DFT results

compound, symmetry, method, cell length a [angstrom], lattice parameter c [angstrom]
Y2Pt4Ge3Si, "P-4m2, #115", r2SCAN, 4.257, 9.990